We ran r2SCAN+rVV10 on AgSn$_{3}$Se$_{6}$ (space group R3, No. 146) and found that its wavelength of the reflectance dip is 390 nm and its reflectance at the dip is 29 %.